We ran r²SCAN-D4//ωB97X-D3(BJ) on dissociative electron ionisation of isolated CF₃CF₂CH₃ (products: CH₃CF₂, CF₃⁺, 2 e⁻) (parent molecule: 1,1,1,2,2-pentafluoropropane) and found that its minimum energy thermochemically required for the reaction at 0 K is 12.85 eV.

We ran r²SCAN-D4//ωB97X-D3(BJ) on the gas-phase dissociative electron attachment e⁻ + Hf(NEt2)3 → Hf(NEt2)2 + NEt2⁻ (remark: not checked against measurements) and found that its minimum energy thermochemically required for the reaction at 0 K is 3.52 eV.

When the Σ3 (22-1)/(001)[1-10] asymmetric tilt grain boundary in fluorite NiSi2 is calculated with RPBE (remark: not checked against measurements), the work of separation (W_sep) is 1.87 J/m².

When an O atom (in C5H8O2; bonded to C, and to Si of the surface; accepting an H bond from O) of reacted acetylacetone (enol) (inserted into a surface Si-Si bond) on NH₂/H-terminated Si(100)-(2×1) (one of each per dimer, all NH₂ on the same side of the dimer row) (at a coverage of 0.85/nm²) is calculated with PBEsol ΔSCF on r²SCAN+rVV10 geometries (remark: not checked against measurements; other products may be lower), the core-level shift (CLS) of O 1s with respect to O bound to C in the free acetylacetone molecule is -1.35 eV.

When Al lattice diffusion in face-centred cubic Cu is calculated with r2SCAN meta-GGA (remark: this method missed its lab check), the activation energy for diffusion (including any defect formation energy) is 1.88 eV.

We ran r²SCAN molecular dynamics on the recoil ejection of Cl from the surface of hydroxylated monoclinic HfO2(-111), with 2.3 terminal OH and 2.3 bridging OH per nm², then modified (OH replaced by Cl: 3.1 per nm²) (kick along the outward normal to the Cl atom, which has 2 Cl-Hf bonds to the surface and lies 0.28 Å below the highest atom, 1.31 nm² cell at 0 K, one trajectory after a recoil of 6.889 eV) (remark: the fragment may still share charge with the slab where its flight was stopped) and found that its vertical rise Δz of Cl at 8.75 fs is 0.53 Å, its vertical rise Δz of Cl at 17.75 fs is 1.02 Å, its vertical rise Δz of Cl at 28.25 fs is 1.54 Å, its vertical rise Δz of Cl at 38.75 fs is 2.00 Å, its vertical rise Δz of Cl at 52.25 fs is 2.54 Å and its vertical rise Δz of Cl at 65.75 fs is 3.03 Å.

When one added water molecule (whole or as two hydroxyls) in amorphous In-Zn oxide (In:Zn = 1:2) (at a site beside a void where it rests at charge 0 as two hydroxyls, with O bonded to Zn at 1.99 Å, Zn at 2.14 Å, In at 2.27 Å, and O bonded to Zn at 2.09 Å, In at 2.17 Å, Fermi level at the conduction band minimum, against water vapour) is calculated with HSE06 hybrid DFT (remark: a learned potential made the glass; not checked against measurements, and a related check on crystals missed; without dispersion; one site in one model), the formation energy at charge 0 is -1.37 eV.

We ran HISS on a •N≡Ga3 center near the Si₃N₄ interface with polar GaN surfaces (0.8 Å into the GaN from interface 2, the N face, (000-1), of GaN against Si3N4, total charge +1, reaction: N-H + H on an anion → bare N + H2) (remark: one path at one site in one model; a lower spin state wasn't relaxed; not checked against measurements) and found that its reactant-state energy relative to the separated neutral dangling bond, H₂ gas molecule and hole at the top of the GaN valence band is -6.53 eV.

When the second transition state in the aqueous oxidation of the Si-H bond of SiH2(SiH3)-H (a cluster model of silicon) by peracetic acid (3 further explicit waters, etchant at 1 mol/L, multistep oxidation; at this point: H-O forms, Si-H breaks, O-O breaks and H transfer) is calculated with ωB97M-V/SMD//B3LYP-D4, the Wiberg bond order (WBO) of the silicon–hydrogen bond to the leaving group is 0.67, the central Si atomic charge (IAO) is 0.67 e and the IAO-derived partial atomic charge on the H being displaced is -0.15 e.

When a Fᵢ center in niobium trialuminide (NbAl₃) (space group I4/mmm, no. 139) (HF/H₂ atmosphere at 1 bar per gas, in the absence of compound formation) is calculated with PBEsol on rescaled r²SCAN geometries (remark: not checked against measurements), the log₁₀ ceq (dissolved F atoms per host atom, T = 100 °C) is -34.2, the log₁₀ ceq (dissolved F atoms per host atom, T = 400 °C) is -20.9 and the log₁₀ ceq (dissolved F atoms per host atom, T = 800 °C) is -14.6.

We ran PBE0-D3(BJ)//ωB97X-D3(BJ) on the gas-phase dissociative electron attachment e⁻ + Ta(GeH3)Cl4 → TaCl4 + GeH3⁻ (remark: not checked against measurements) and found that its minimum energy thermochemically required for the reaction at 0 K is 0.24 eV.

We ran r2SCAN meta-GGA on an Al_N center in Ta₅N₆ (space group P6₃/mcm, no. 193) and found that its Bader charge on Al is 2.19 e, its local magnetic moment on Al is 0.0 μB, its relaxation volume ΔV_rel is 1.7 Å^3 and its minimum Al-N distance is 2.06 Å.

We ran rev-vdW-DF2 on the reaction CCCH(O)O* → CCCHO* + O* on Mo(321) (remark: this method missed its lab check) and found that its Ea from the adsorbed reactant is 0.08 eV.

We ran r²SCAN-D4//ωB97X-D3(BJ) on the electron-attachment-induced cleavage of vapor-phase TiO(OH)₂ into neutral Ti(OH)₂ and the atomic oxygen anion (remark: not checked against measurements) and found that its minimum energy thermochemically required for the reaction at 0 K is 5.59 eV.

When an adatom of Ti on free-standing monolayer InSe is calculated with r²SCAN+rVV10 + spin-orbit coupling (remark: such values missed their lab check), the (0/-) acceptor level above the valence band is 2.12 eV, the (0/-) acceptor level below the conduction band is -0.07 eV and the ε(0/-1) vs. vacuum is -4.12 eV.

We ran r2SCAN meta-GGA on the C11b MoSi2(110) / 3 atomic planes of Ta-terminated rock-salt TaN(111) / C11b MoSi2(110) junction (listed from the bottom up, matched at 3:7:3 surface cells, strained by up to 3.3%, each crystal's close-packed rows turned from the last one's by 19° then 19°) (remark: an idealized interface) and found that its interface distance d_int between TaN and the top MoSi₂ is 2.32 Å, its closest N-Si approach between the TaN and the upper MoSi₂ is 3.68 Å, its closest N-Mo approach between the TaN and the upper MoSi₂ is 3.73 Å, its closest Ta-Si approach between the TaN and the upper MoSi₂ is 2.47 Å and its closest Ta-Mo approach between the TaN and the upper MoSi₂ is 2.66 Å.

When a Zn atom (bonded to 4 O at 1.90 to 2.19 Å) in amorphous In-Zn oxide (In:Zn = 1:1) (defect-free, quenched sample 2) is calculated with LAK on r²SCAN geometries (remark: such values missed their lab check; a learned potential made the glass; the sign means little, as η is near 1), the C_Q (e²qQ/h) of ⁶⁷Zn is 31.1 MHz.

When an Ir_B center in h-boron nitride (space group P6₃/mmc, no. 194) is calculated with r²SCAN+rVV10 with HSE06 band edges (remark: spin-orbit coupling matters here, and is left out; less sure for a partly filled d or f shell; an unsure finite-size correction; the host's gap may be too narrow), the (2+/+) double donor level above the valence band is 0.43 eV and the (2+/+) double donor level below the conduction band is 5.08 eV.

We ran transition-state theory on PBE0-D3(BJ) with Lindemann falloff on the gas-phase reaction BH2I → BI + H2 (remark: the same calculation in ωB97M-V missed its lab check on main-group rates) and found that its log10 k(T, p) in s⁻¹ for T = 300 °C, p = 100 Pa, bath gas N₂ is -20.9.

When an In atom (bonded to 6 O; 3.35 Å from the defect) at interstitial H (charge -1; as H on metal; nearest metals Ga at 1.8 Å, In at 1.8 Å, In at 2.9 Å, Ga at 3.0 Å and Ga at 3.3 Å) in amorphous In-Ga oxide (In:Ga = 2:1) is calculated with LAK on r²SCAN geometries (remark: such values missed their lab check, which had only other elements; a learned potential made the glass; usually not the lowest form at this charge), the ¹¹⁵In NMR quadrupolar coupling parameter C_Q is 184 MHz.

We ran HSE06 on r²SCAN+rVV10 geometries on a free-standing (100) slab of antipolar orthorhombic (Pbca) ZrO₂ with 6 cation layers (indexed in a 10.1 × 5.3 × 5.1 Å basis, double-sided H₂O adsorption, 3 per side per 27 Å² cell) (remark: this method missed its lab check; some molecules are loosely bound and turn easily; sensitive to the arrangement of H; the k-mesh can miss a band edge) and found that its ionisation energy I from bulk Ev (mean of top and bottom faces) is 7.30 eV.

We ran RPBE//rev-vdW-DF2 on Ru(PF2)(PF3)2 adsorbed on Ru(0001) (remark: the same calculation in rev-vdW-DF2 missed its lab check) and found that its E_f (vs. Ru(s), HF(g), PH₃(g), H₂(g)) is -5.04 eV.

When the gas-phase reaction Te(NiPr2)2 → TeH(NiPr2) + iPrN=CMe2 is calculated with PBE0-D3(BJ), the modulus of the imaginary harmonic frequency of the transition structure is 206 cm⁻¹, the breaking C-H bond length in the transition state is 1.306 Å, the breaking Te-N bond length in the transition state is 2.659 Å and the d(Te-H) of the forming bond in the transition state is 1.964 Å.

When the electron-attachment-induced cleavage of vapor-phase CFCl₂I into neutral CFCl₂ and the atomic iodine anion is calculated with PBE0-D3(BJ)//ωB97X-D3(BJ) (remark: not checked against measurements), the minimum energy thermochemically required for the reaction at 0 K is -1.19 eV.